(110)-oriented beryllium dihydride surface (space group I-42d, No. 122), film thickness 8.3 Å by r2SCAN meta-GGA → E_vac − E_VBM 7.9 eV
NiCuAl (space group Cmcm, No. 63) by DFT-LDA (remark: doubtful: it includes the strain energy of another functional's geometry) → formation energy -0.4 eV/atom
LaRhNiSnAs (space group P4/nmm, No. 129), neutral B_i, 30 atoms per supercell, pure elements as reference by HSE06 hybrid DFT (remark: doubtful: it includes the strain energy of another functional's geometry) → formation energy E_f 1.3 eV
(001)-oriented Ag8In2Sn surface (space group C2/m, No. 12), film thickness 12.7 Å by HSE06 hybrid DFT → calculated band gap 0.0 eV
(001)-oriented InRhO3 perovskite surface, film thickness 10.5 Å by DFT (PBEsol) → E_vac − E_VBM 5.0 eV
(001)-oriented CaMgGe surface (space group Pnma, No. 62), film thickness 16.6 Å by DFT-LDA → electron affinity 2.5 eV
Y2Sc2GaN5 (space group R3m, No. 160), Pb_Sc (site 2 of 2), site fraction 1/6 by r²SCAN+rVV10 → calculated width of the largest electronic gap close to E_F 0.660 eV, calculated ε(lowest unoccupied) − ε(highest occupied) 0.176 eV
Hf5Fe4Ga (space group P4/mmm), (101) surface, 9.2 Å film by HSE06 hybrid DFT → magnetic moment 0.5 Bohr magnetons per atom
MgYCuP2 (space group P3m1) by rVV10 → hole effective mass (harmonic mean over directions) 0.273 m₀
BeCd3Te4 (space group I-42m, No. 121), Ga_Cd (site 1 of 2), site fraction 1/15 by HSE06 hybrid DFT → calculated width of the largest electronic gap close to E_F 1.136 eV, net magnetic moment of the simulation cell (spin only) 1 μB, max. atomic spin moment m_s 0.202 μB
TiAlNb2C4 (space group C2/m) by DFT (PBEsol) → formation energy -0.4 eV/atom
MoFe4 (space group I4/m, No. 87) by DFT (PBEsol) → N(E) within ~0.2 eV of E_F 0.731 states/eV per atom, spin polarisation of the electronic states near the Fermi level 9.03 %, modulus of rigidity (Hill average) 97.83 GPa, Young's modulus (Voigt–Reuss–Hill average) 257.2 GPa, elastic modulus C11 351.5 GPa, elastic modulus C12 146.9 GPa
Au3Cu4 (space group Fmmm, No. 69) by r2SCAN meta-GGA → cell length a 4.299 angstrom, lattice constant b 4.301 angstrom, length of lattice vector c 21.41 angstrom, ρ 14.18 g/cc, mean nearest-neighbor separation 2.559 angstrom, mean interatomic distance between gold and its 13 nearest neighbouring atoms 2.833 angstrom
La2Ir4AsP3 (space group P-4m2) by AM05 → N(E) within ~0.4 eV of E_F 0.486 states/eV per atom
BaCuGa3 (space group I4mm, No. 107), neutral V_Cu, supercell of 25 atoms by DFT (PBEsol) → N(E) within ~0.4 eV of E_F 0.451 states/eV per atom
SrMg2P2 (space group P-3m1), (11-20) surface, 12.8 Å film by HSE12s → electron affinity 2.4 eV
(0001)-oriented Ti4Co3 surface (space group P63/m, No. 176), film thickness 10.5 Å by DFT (PBEsol) → γ_surf 2.4 J/m^2
MgPtPd2 (space group P4/mmm), Li substituting for Pd, 1 in 16 by PET-OMAD-S (machine-learned potential) → substitution energy -0.3 eV
Ti4Ru (space group R-3m), (11-20) surface, 4.4 Å film by HSE06 hybrid DFT → N(E) within ~0.2 eV of E_F 1.045 states/eV per atom
Ti2CrGa2 (space group P4/mbm) by DFT (PBEsol) → N(E) within ~0.4 eV of E_F 0.815 states/eV per atom, spin polarisation of the electronic states near the Fermi level -34.57 %, max. atomic spin moment m_s 1.630 μB
Sn2InSbTe5 (space group P21, No. 4), Hg_Sb, site fraction 1/4 by r²SCAN+rVV10 → substitution energy 0.8 eV
(010)-oriented Mg2Cu surface (space group Fddd, No. 70), film thickness 4.5 Å by r2SCAN meta-GGA → mean nearest-neighbor separation 2.525 angstrom, separation of the film's two opposite outermost atomic planes 3.408 angstrom, shortest interatomic distance d_min 2.379 angstrom
Hf2CoAl8 (space group Cmmm) by r2SCAN meta-GGA → cell length a 5.755 angstrom, lattice constant b 5.770 angstrom, length of lattice vector c 10.68 angstrom
TiMnO4 (space group P21/c, No. 14), N_O (next to 1 Mn and 2 Ti), site fraction 1/24 by AM05 → net magnetic moment of the simulation cell (spin only) 1 μB, max. atomic spin moment m_s 2.549 μB
(010)-oriented Cs2SiH2F4 surface (space group C2/m, No. 12), film thickness 8.8 Å by r2SCAN meta-GGA → E_vac − E_VBM 5.9 eV
ErCu2In (space group Fm-3m), (110) surface, 6.9 Å film by DFT (PBEsol) → E_vac − E_F 3.5 eV
γ-molybdenum monocarbide, Sr_Mo, site fraction 1/18 by DFT-LDA → N(E) within ~0.4 eV of E_F 0.392 states/eV per atom
MgHf2S4 (space group C2/m), (001) surface, 5.5 Å film by DFT (PBEsol) → E_vac − E_F 5.3 eV
TaS5 (space group P21/m, No. 11), 2D slab, 2-layer by r2SCAN meta-GGA → N(E) within ~0.2 eV of E_F 0.257 states/eV per atom
ordered Ga0.75Al0.25P0.75Sb0.25 (space group Amm2, No. 38), neutral Sb_Al, 32 atoms per supercell, pure elements as reference by SevenNet-l3i5 (machine-learned potential) → formation energy E_f 1.7 eV
Cu2MoSe4 (space group P-42m), sheet, 1 layer by r²SCAN+rVV10 → calculated band gap 1.1 eV
(100)-oriented PdAgF4 surface (space group C2/m, No. 12), film thickness 14.3 Å by HSE06 hybrid DFT → N(E) within ~0.2 eV of E_F 0.127 states/eV per atom